GaAs, defect pair of an interstitial H atom and a substitutional Mg impurity at the Ga site, charge -1, spin 1/2, about Cs symmetry, nucleus: As with 3 Ga at 2.41 to 2.42 Å, 1 H at 2.55 Å and 1 Mg at 2.55 Å, 2.55 Å from the atom with the most spin by r²SCAN on HSE06 geometries (remark: this charge is never the stable one; not fully relaxed; the isotropic part lacks core polarization; in a test radical the isotropic part was over 25% off the all-electron value) → isotropic part of the ⁷⁵As hyperfine interaction 152 MHz, axial component T of the As-75 hyperfine tensor (A∥ = a_iso + 2T) -4.41 MHz